DFT results

According to LDA, Nb2C [P-3m1] has a density of states within about 0.4 eV of the Fermi energy of 0.526 states/eV per atom.
At the r2SCAN level, TaNbNi₈Al₂ [P4̄m2, tetragonal] shows a density of states within about 0.4 eV of the Fermi energy of 0.802 states/eV per atom and a mixing enthalpy with respect to F4̄3m NbNi₄Al and F4̄3m TaNi₄Al of -0.291 meV atom⁻¹.
According to HSE06, the neutral Hf vacancy (VHf) (5-fold site) in Hf₅Pt₃ [P6₃/mcm, hexagonal] (32-site supercell) has a density of states within about 0.4 eV of the Fermi energy of 0.652 states/eV per atom.
According to HSE06, RhNiCu₂Al₄ [C2, monoclinic] has a density of states within about 0.4 eV of the Fermi energy of 0.249 states/eV per atom.
According to PBEsol, a Ni-for-Ge substitution (NiGe) in WGe₂ [I4/mmm, tetragonal] (5.56% Ni doping) has a density of states within about 0.4 eV of the Fermi energy of 0.371 states/eV per atom.
At the r2SCAN+SOC level, a Zr-for-Hf substitution (ZrHf) in HfTiNi₂Ge₄ [P4mm, tetragonal] (substituted fraction x = 1/4) shows a density of states within about 0.4 eV of the Fermi energy of 0.642 states/eV per atom.
According to PBEsol, LaZnHfAs₃ [P2₁/m, monoclinic] has a density of states within about 0.4 eV of the Fermi energy of 0.152 states/eV per atom.
According to r2SCAN+SOC, the neutral In vacancy (VIn) (12-fold site) in Y₃PdIn₅ [P31m, trigonal] (27-site supercell) has a density of states within about 0.4 eV of the Fermi energy of 0.367 states/eV per atom.
At the r2SCAN level, ZrTi₆Sb₆ [P6/mmm, hexagonal] shows a density of states within about 0.4 eV of the Fermi energy of 0.522 states/eV per atom.
At the PBEsol level, an IrIn₃(100) slab [Pnma, orthorhombic] (7.5 Å thick) shows a density of states within about 0.4 eV of the Fermi energy of 0.496 states/eV per atom.
According to PBEsol, a neutral Cu vacancy (next to 4 Ag, 6 Cu and 2 Ni) in NiAgCu6 [Pm] (32-atom cell) has a density of states within about 0.4 eV of the Fermi energy of 0.472 states/eV per atom.
At the mBEEF level, an Al-for-In substitution (AlIn) in ZrIr₂In [I4/mmm, tetragonal] (substituted fraction x = 1/8) shows a density of states within about 0.4 eV of the Fermi energy of 0.244 states/eV per atom.
According to HSE06, W₃Mo₂Ge₂Si₈ [C2/m, monoclinic] has a density of states within about 0.4 eV of the Fermi energy of 0.072 states/eV per atom.
According to r2SCAN, a Cd-for-In substitution (CdIn) in Zr₄InGe [P4/mcc, tetragonal] (12.5% Cd doping) (remark: doubtful) has a density of states within about 0.4 eV of the Fermi energy of 0.795 states/eV per atom.
At the HSE06 level, the neutral Sr vacancy (VSr) in ordered Sr₀.₅Ca₀.₅Ga₂ [F4̄3m, cubic] (48-site supercell) (remark: doubtful) shows a density of states within about 0.4 eV of the Fermi energy of 0.464 states/eV per atom.
At the PBEsol level, a Pb-for-Si substitution (PbSi) in Fe₅Si [P4/mmm, tetragonal] (substituted fraction x = 1/4) shows a density of states within about 0.4 eV of the Fermi energy of 1.023 states/eV per atom, a spin polarisation in the vicinity of the Fermi level of 12.75 %, a total magnetization of the cell of 37.77 Bohr magnetons and a largest atomic spin magnetic moment of 2.538 Bohr magnetons.
According to r2SCAN, a vanadium-for-Zr substitution in Zr₂PtGa₂ [P4/mbm, tetragonal] (substituted fraction x = 1/12) has a density of states within about 0.4 eV of the Fermi energy of 0.396 states/eV per atom, a spin polarisation in the vicinity of the Fermi level of 0.51 % and a largest atomic spin magnetic moment of 1.902 Bohr magnetons.
At the r2SCAN level, Ta3W2Ru [P4/mmm] shows a density of states within about 0.4 eV of the Fermi energy of 0.493 states/eV per atom.
According to MS2, In substituting for Ge (site 1 of 3) in Ca2Ir3NiGe4 [C222] (1 in 12) has a density of states within about 0.4 eV of the Fermi energy of 0.537 states/eV per atom.
According to r2SCAN, Hf substituting for Nb in TiNbWAl9 [Cm] (1 in 5) has a density of states within about 0.4 eV of the Fermi energy of 0.233 states/eV per atom.
According to r2SCAN+D3(BJ)-ATM+SOC, A15 Nb3Sn [Pm-3n] has a density of states within about 0.4 eV of the Fermi energy of 1.097 states/eV per atom.
At the HSE06 level, a neutral Ge vacancy in Yb2SnGe2 [P4/mbm] (30-atom cell) (remark: doubtful) shows a density of states within about 0.4 eV of the Fermi energy of 0.353 states/eV per atom.
According to LDA, CsUAuTe₃ [Cmcm, orthorhombic] has a density of states within about 0.4 eV of the Fermi energy of 1.190 states/eV per atom, a spin polarisation in the vicinity of the Fermi level of 98.69 % and a largest atomic spin magnetic moment of 2.021 Bohr magnetons.
At the HSE06 level, NbMoAlC [P6₃mc, hexagonal] shows a density of states within about 0.4 eV of the Fermi energy of 0.358 states/eV per atom.
At the r2SCAN+SOC level, a neutral V vacancy (site 1 of 5) in V14MoIr [P4/mmm] (32-atom cell) shows a density of states within about 0.4 eV of the Fermi energy of 1.239 states/eV per atom.
At the PBEsol level, the neutral Ga vacancy (VGa) in Ba₃Ga₂ [P4/mbm, tetragonal] (40-site supercell) shows a density of states within about 0.4 eV of the Fermi energy of 1.204 states/eV per atom.
At the BEEF-vdW level, a Hf-for-Y substitution (HfY) in Y₂IrNi [Fm3̄m, cubic] (substituted fraction x = 1/16) shows a density of states within about 0.4 eV of the Fermi energy of 0.574 states/eV per atom.
According to SG4, a Cs-for-Ba substitution (CsBa) (site 2 of 3) in Ba₅La₃S₈ [R3̄m, rhombohedral] (substituted fraction x = 1/10) has a density of states within about 0.4 eV of the Fermi energy of 0.320 states/eV per atom.
At the r2SCAN+SOC level, ZrRhPdAu [Pmmm, orthorhombic] (remark: doubtful: the average over energy may be far from the value at the Fermi level itself, and can even change the other way) shows a density of states within about 0.4 eV of the Fermi energy of 0.316 states/eV per atom.
At the MS1 level, an O-for-N substitution (O_N) (next to 1 Nb, 3 Ta and 2 V) in Ta₂NbVN₄ [Pmm2, orthorhombic] (substituted fraction x = 1/16) shows a density of states within about 0.4 eV of the Fermi energy of 0.127 states/eV per atom.
At the HSE06 level, a neutral W-on-Mo antisite defect (WMo) in Ta₃W₂Mo₃ [R3̄m, rhombohedral] (32-site supercell) shows a density of states within about 0.4 eV of the Fermi energy of 0.473 states/eV per atom.
At the PBEsol level, an Ag-for-Cu substitution (AgCu) in AuCu [P3̄m1, trigonal] (substituted fraction x = 1/18) shows a density of states within about 0.4 eV of the Fermi energy of 0.313 states/eV per atom.